Calculated properties

Compound, Space group, Case, Functional, Remark, Result
the reaction Ir(acac)(CO)2* → Ir(CH3C(O)CC(CH3)O)(CO)2* + H* on Ir(111) precovered with 7.4 O per nm², -, "1.61 nm² cell, acac: acetylacetonate", RPBE//rev-vdW-DF2, "the barrier may be far too high, as the path may not begin at the reactant's lowest pose; the reactant is unbound in this method, so this means little", transition-state energy relative to the adsorbed reactant 2.23 eV
layered hexagonal (held flat) GaN with Ca on 8.33% of the cation sites and Sn on 8.33% of the cation sites, -, "stress-free, one quasi-random Ga40Ca4Sn4N48 cell", r2SCAN+rVV10, -, mean q_B(Ga) 1.68 e; mean q_B(Ca) 1.43 e; mean q_B(Sn) 2.14 e; mean q_B(N) -1.70 e
ordered Hf0.5Zr0.5O2, "Pc, #7", "Cr_{Hf}, polar orthorhombic phase, Hf and Zr in alternate (001) planes, charge 0, spin 1, about C1 symmetry, nucleus: Zr with 7 O at 2.04 to 2.33 Å, 3.34 Å from the atom with the most spin", DD-PBE0 on HSE06 geometries, hardly checked against measurements for such a metal; the isotropic part is numerically unsure by about 3 MHz; the isotropic part lacks core polarization, isotropic component of the ⁹¹Zr hyperfine tensor -4.69 MHz
CH2C(CH)CH2(ads) on Ni2Al3(10-11) with Al termination, -, -, rev-vdW-DF2, this method missed its lab check, formation energy referenced to gas-phase CH4 and H2 2.78 eV
the reaction CHCF2* → CCF2* + H* on Rh(100), -, -, harmonic transition-state theory on rev-vdW-DF2, this method missed its lab check on barriers, "decadic logarithm of the forward rate coefficient in s⁻¹ at 200 °C 10.8; decadic logarithm of the forward rate coefficient in s⁻¹ at 300 °C 11.3; decadic logarithm of the forward rate coefficient in s⁻¹ at 400 °C 11.6; log₁₀(k_−1/s⁻¹), reverse step, per site with θ = 1 for each reacting adsorbate, T = 300 °C 5.9"
substitutional In on the P site near the In-terminated InP(001) surface covered with Al2O3, -, "7.8 Å into the InP from interface 2, the lower cation-terminated (001) face of InP against Al2O3, at a site bonded to 4 In", HSE06 hybrid DFT, one site in one model; includes a wider rearrangement of the stack; its depth differs with its charge; this method missed its lab check; includes rebonding, mass-weighted structural difference between the equilibrium geometries in charge states +4 and +2 17.7 amu^½ Å
Zn/Si co-substituted wurtzite AlN with cation-site fractions of 16.7% Zn and 16.7% Si, -, "(0001) film, 0% biaxial strain, one Al32Zn8Si8N48 SQS, lowest-barrier unconstrained switching path found, 48 f.u.", HSE06 on r2SCAN+rVV10 geometries, -, calculated band gap (at the transition state) 3.65 eV
free-standing rutile (P42/mnm) TiO2(001) slab with 10 cation layers, -, "2×2 (84 Å²), 4×[O ⟶ 2 F] on each face", r2SCAN+rVV10, not checked against measurements, "eff. coordination no., cation layer 1 from the surface, avg. of both faces 4.5; eff. coordination no., cation layer 2 from the surface, avg. of both faces 5.5; eff. coordination no., cation layer 3 from the surface, avg. of both faces 5.6; eff. coordination no., cation layer 4 from the surface, avg. of both faces 5.85; eff. coordination no., cation layer 5 from the surface, avg. of both faces 5.9"
intermediate of the gas-phase addition Mo((CH3)3CN)2(N(CH3)2)2 + BH3 → MoH(BH2NC(CH3)3)((CH3)3CN)(N(CH3)2)2, -, "singlet, with both the reactant and the product bonds", ωB97M-V//ωB97X-D3(BJ), not checked against measurements, H − H(separated reactants) at 298 K -142.5 kJ mol⁻¹
amorphous oxide with a metal composition of In:Ga:Zn = 4:1:1, -, "In atom (neighbours O at 2.04, 2.06, 2.11, 2.22 and 2.23 Å; nearest metal Ga at 3.09 Å; 3.73 Å from the defect) at an O vacancy with one H 2.9 Å away (charge 0; as H on metal; the missing O was bonded to 3 In and 1 Zn; the metals nearest to the vacant site are In at 2.1 Å, In at 2.2 Å, Zn at 2.3 Å, In at 2.3 Å and In at 3.6 Å)", HSE06 on r2SCAN geometries, a learned potential made the glass; it may ionize in a larger cell; this form is never the stable one in HSE06, local s spin magnetization inside the PAW sphere 0.009 electrons; p-electron spin moment of the atom within its PAW sphere 0.005 electrons; d-orbital spin population in the atom's PAW sphere 0.001 electrons
perovskite BaTiO3 with 1 Nd for Ba and 1 Al for Ti in 8 formula units, -, "one quasi-random cell, stress-free, space group R3m", r2SCAN+rVV10, not checked against measurements; 4f levels left out, calculated band gap 2.52 eV
amorphous oxide with a metal composition of In:Ga:Zn = 1:4:1, -, "O atom (neighbours Ga at 1.84 Å (which has 4 O), Ga at 1.89 Å (4 O), Ga at 2.15 Å (3 O); 3.27 Å from the defect) at an O vacancy holding one H (charge -1; as H on metal; the missing O was bonded to 1 In and 2 Ga; nearest metals In at 1.7 Å, Ga at 1.9 Å, Ga at 1.9 Å, Ga at 3.2 Å and Ga at 3.6 Å)", r2SCAN meta-GGA, "not checked against measurements; a learned potential made the glass; metals trap two of the electrons, and in HSE06 such forms are almost never as stable as charge +1; without the cell's charged background, about 0.2 eV higher per unit of positive charge; with the core hole its sign may differ", "O 1s binding energy shift in the initial-state approximation, relative to the O mean in the pristine film 0.20 eV; O 1s BE shift (initial state only, same atom, defective minus pristine) -0.53 eV"
NbN, "Fm-3m, #225", "[111] tensile test at a constant confining pressure of 4 GPa, other stresses relaxed, stress and strain measured from the hydrostatically compressed state", DFT (PBEsol), "in r2SCAN the structure is unstable, or nearly so, even before it's strained", true stress at 27.5% tensile strain 66.8 GPa; true stress at 30% tensile strain 73.8 GPa; true stress at 32.5% tensile strain 80.6 GPa; true stress at 35% tensile strain 87.0 GPa; true stress at 37.5% tensile strain 92.8 GPa; true stress at 40% tensile strain 97.7 GPa
interstitial H in amorphous Ga2O3, -, mean over samples, HISS + transition-state theory with r2SCAN prefactors, "a learned potential made the glass; the activation energy is too high, to judge by measurements", "log D (base 10, D in cm²/s) for the +1 charge state at 100 °C -19.8; log D (base 10, D in cm²/s) for the +1 charge state at 200 °C -15.9; log D (base 10, D in cm²/s) for the +1 charge state at 300 °C -13.4; log D (base 10, D in cm²/s) for the +1 charge state at 400 °C -11.6"
reaction Hf(N(CH3)2)4* + H* → Hf(N(CH3)2)3* + HN(CH3)2* on Hf/N-terminated HfN(100), -, -, rev-vdW-DF2, this method puts whole depositions too far uphill, ΔE of reaction with adsorbates at infinite separation 0.29 eV
monoclinic HfO2, "P21/c, #14", "In_{Hf}–Ti_{Hf}, spin-1/2 center with charge 0 and roughly C1 symmetry", r2SCAN on HSE06 geometries, "a lower, rearranged state exists", total spin-up minus spin-down population of the Hf atoms -0.02 electrons; total spin-up minus spin-down population of the In atoms 0.00 electrons; total spin-up minus spin-down population of the O atoms 1.06 electrons; total spin-up minus spin-down population of the Ti atoms -0.04 electrons
atomic H adsorbed on Al/Co-terminated CoAl(110) precovered with 6.6 CO per nm², -, 0.91 nm² cell, rev-vdW-DF2, -, shortest H–Co bond length between adsorbate and surface 1.56 Å
amorphous oxide with a metal composition of In:Ga:Zn = 1:2:1, -, "Ga atom (bonded to 5 O; 3.89 Å from the defect) at interstitial H (charge -1; as H on metal; nearest metals Ga at 1.7 Å, In at 2.1 Å, Zn at 3.5 Å, Ga at 3.6 Å and Ga at 3.8 Å)", r2SCAN meta-GGA, "such values missed their lab check; a learned potential made the glass; usually not the lowest form at this charge; includes a lasting rearrangement of the glass; the sign means little, as η is near 1", NQCC C_Q for Ga-71 -9.5 MHz; electric field gradient asymmetry parameter 0.95
ceria (CeO2), Fm-3m, interstitial Fe, r2SCAN with HSE06 band edges, a lower state may be missing; such peaks were too low in GaN, peak photon energy emitted if hole capture by the +1 charge state is radiative 1.47 eV
"thermal atomic layer deposition of Pt on Pt(111) from Pt(CH2CHCH2)2 and (CH3)3CNH2, with Pt(CH2CHCH2)2 dosed first", -, "doses: 10 Pa for 2 s then 100 Pa for 10 s, with 5 s purges", a mean-field microkinetic model on r2SCAN+rVV10//rev-vdW-DF2 (worse than guessing on published processes), "this model missed its lab check; the precursor already loosens a ligand as it lands; the model has no sink for the precursor's carbon, so any that stays limits growth; unlimited, CVD-like growth from an endless supply of gas, with solid C favoured", net Pt deposition per ALD cycle at 100 °C 15 atoms/nm²; net Pt deposition per ALD cycle at 200 °C 6000 atoms/nm²
wurtzite GaN, -, "In_{Ga}–V_{N}, charge 0, spin 1/2, about Cs symmetry, nucleus: Ga with 3 N at 1.93 to 1.97 Å, 3.32 Å from the atom with the most spin, mean of 2 alike", PBEsol on HSE06 geometries, -, ⁶⁹Ga nuclear quadrupole coupling eQV_zz/h 34.9 MHz; N↑ − N↓ in the atom's Voronoi cell 0.117 electrons
zircon-type HfSiO4, -, "B_{Si}–Si_{Hf}, lowest-energy configuration for each charge state", DD-r2SCAN, the supercell may bias an open shell's anisotropy; not checked against measurements, "formation energy shift per percent of tensile biaxial (001) strain, q = -2, at E_F = E_V 66 meV/%; strain sensitivity of the defect formation energy under [100] uniaxial tensile stress, signed minimum over orientations (q = -2, Fermi level at VBM) -15 meV/%; maximum strain derivative of the defect formation energy over orientations, uniaxial tension along [100], charge state -2, Fermi level at the VBM 78 meV/%"
formation of OH* and H* from H2O* on the Ru(0001) slab with Cp preadsorbed at a surface density of 1.9 nm⁻², -, A = 1.59 nm², rev-vdW-DF2, -, "O–H distance in the transition state, breaking bond 1.41 Å; imaginary frequency of the transition state (magnitude, rigid slab) 1115 cm-1; net QTAIM charge on the adsorbate in the transition state -0.38 e; ZPE(TS) − ZPE(reactant state) -0.17 eV"
h-BN, "P63/mmc, #194", "Mg_{B}–O_{N}, at the measured lattice, charge +1, spin 1/2, about Cs symmetry, nucleus: B with 3 N at 1.44 to 1.45 Å, 3.76 Å from the atom with the most spin, mean of 2 alike", PBEsol on HSE06 geometries, -, ¹¹B isotropic HFCC 3.72 MHz; axial part b of the boron-11 hyperfine tensor (where A∥ = a + 2b) 0.86 MHz; nuclear quadrupole coupling constant of ¹¹B 3.45 MHz; N↑ − N↓ in the atom's Voronoi cell 0.004 electrons
S(O)2(OH)(OOH) + SiH(SiH3)2(OSiH3) reaction yielding H2SO4 + SiH(SiH3)(OSiH3)2 in water, -, "in pure water, 1 M undissociated molecules, continuum solvation only", LC-ωPBE-D3(BJ)/SMD//B3LYP-D4, checked against only a few measurements, Gibbs free energy change for the reaction at 25 °C -542.6 kJ mol⁻¹
rhombohedral AlLaO3, -, Ta_{i}, DD-RSH-CAM, "a lower state may be missing; the guest may have taken a host atom's site; spin-orbit coupling matters here, and is left out; less sure for a partly filled d or f shell; r2SCAN misplaces the host's 4f levels; an unsure finite-size correction; the host's gap may be too wide; this method missed its lab check", (+5/+4) defect level above the top of the valence band 4.01 eV; (+5/+4) defect level below the bottom of the conduction band 2.41 eV
non-crystalline Ga-Zn oxide of metal composition Ga:Zn = 1:2, -, "O atom (bonded to 2 Ga and 1 Zn; 1.89 Å from the defect) at interstitial H (charge +1; as a hydroxyl; nearest metals Zn at 2.3 Å, Zn at 2.4 Å, Ga at 2.5 Å, Zn at 2.5 Å and Zn at 2.5 Å)", HSE06 on r2SCAN geometries, such values missed their lab check; a learned potential made the glass, ¹⁷O quadrupole coupling constant (C_Q) 5.61 MHz
the gas-phase dissociative ionization e⁻ + AlCl2(SMe) → AlCl2 + SMe⁺ (rearranged) + 2 e⁻, -, -, PBE0-D3(BJ)//ωB97X-D3(BJ), not checked against measurements, thermodynamic energy threshold E_thr at 0 K 11.65 eV
(001)-oriented polar orthorhombic HfO2 (space group Pca2_1) between short-circuited hafnium-terminated HfN(111) electrodes, -, "8 cation layers, rock-salt HfN strained to match the film, abrupt interfaces, single domain, polarization referenced to cubic fluorite", r2SCAN+rVV10, not checked against measurements; the electrode is strained by up to 5.8%, bulk-normalized out-of-plane polarization at the film's midplane 110 %
TiZrPb2O6, "R3m, #160", "Li_{Zr}, at the chemical-potential limit giving the lowest formation energy, Δμ(Li) = -2.95 eV, Δμ(Zr) = -9.04 eV (elemental references)", r2SCAN with HSE06 band edges, not checked against measurements, E_form at the VBM (q = -1) 3.85 eV; E_form at the VBM (q = -3) 4.94 eV; formation energy (E_F = E_g/2) -0.87 eV
clean Ni(111) surface, -, "surface Ni atom (bonded to 9 Ni, and to C of the adsorbate; 0.1 Å above the adsorbate-free surface's top heavy atom; one of 4 alike) beside the adsorbed product of the step CoCp(CO)2 → Co(C5H5)(CO)* + CO*, surface concentration Γ = 1.20 nm⁻²", r2SCAN ΔSCF on r2SCAN+rVV10 geometries, "its lab check passed, but had no case like this; the product may have lower forms; about the mean of a spin-split line", nickel 2p3/2 core-electron binding energy shift (ΔCEBE) from the same level in the substrate 0.02 eV; initial-state contribution to the Ni 2p3/2 core-level shift relative to the substrate peak -0.42 eV; relaxation contribution to the Ni 2p3/2 chemical shift with respect to the substrate peak 0.44 eV
Ti(N(CH3)2)4/SiH2Cl2 thermal ALD of TiSi2 on Si/Ti-terminated C54-TiSi2(131) (a < b < c setting), -, "doses: 10 Pa for 2 s then 100 Pa for 10 s, with 5 s purges", a mean-field microkinetic model on rev-vdW-DF2 (worse than guessing on published processes), "this model missed its lab check; the model has no sink for the precursor's carbon, so any that stays limits growth; saturation is unsure, as dense layers rebuild the surface; no growth of TiSi2, with solid C favoured; that may be false, as this functional puts deposition too far uphill", net Si deposition per ALD cycle at 100 °C 0.00 atoms/nm²; net Ti deposition per ALD cycle at 100 °C 0.00 atoms/nm²; net Si deposition per ALD cycle at 200 °C 0.00 atoms/nm²; net Ti deposition per ALD cycle at 200 °C 0.00 atoms/nm²; net Si deposition per ALD cycle at 300 °C 0.00 atoms/nm²; net Ti deposition per ALD cycle at 300 °C 0.00 atoms/nm²